| compound | symmetry | system | functional | remark | result |
|---|---|---|---|---|---|
| CO2 | Pbcn | at 6 GPa | LDA | doubtful | hole mass (harmonic mean over directions) 2.027 m_e |
| Zn4Pb3CdSe8 | P3m1, #156 | - | PBEsol | doubtful: the gap is so narrow that the bands may be inverted | hole mass (harmonic mean over directions) 0.397 m_e |
| LaYO3 | Imma | +2% biaxial strain in the (100) plane | r2SCAN | - | hole mass (harmonic mean over directions) 1.093 m_e; energy relative to the unstrained cell 9.938 meV/atom; mean in-plane stress, positive in tension 5.224 GPa |
| Sn4PdNiOs2Ta4 | I-4, #82 | (001)-plane biaxial strain: +3%, cell clamped out of plane | r2SCAN | doubtful | hole mass (harmonic mean over directions) 0.848 m_e |
| HfBa2Se4 | P21/m, #11 | - | HSE06 | doubtful | hole mass (harmonic mean over directions) 1.361 m_e |
| ZrSnPtS6 | P3m1 | +1% biaxial strain in the (0001) plane | revTPSS | - | hole mass (harmonic mean over directions) 2.307 m_e |
| ZnHg2Mg2Se5 | Imm2, #44 | - | r2SCAN | - | hole mass (harmonic mean over directions) 0.298 m_e |
| Sn2GeSi5 | Ima2 | - | r2SCAN | doubtful: the gap is so narrow that the bands may be inverted | hole mass (harmonic mean over directions) 0.152 m_e |
| Zn3Ga2Se6 | R3 | +1% biaxial strain in the (10-10) plane | r2SCAN | - | hole mass (harmonic mean over directions) 0.751 m_e; energy relative to the unstrained cell 1.310 meV/atom; mean in-plane stress, positive in tension 0.954 GPa |
| InCs2Br5 | P4/mmm, #123 | - | LDA | doubtful | hole mass (harmonic mean over directions) 0.953 m_e |
| CaC2 | I4/mmm, #139 | (110) biaxial strain, ε = -1.2% | WC | - | hole mass (harmonic mean over directions) 2.229 m_e |
| LiNaCs4B2P4 | Cm, #8 | - | v2-sregTM | - | hole mass (harmonic mean over directions) 1.328 m_e; median energy of the optical transitions 4.192 eV |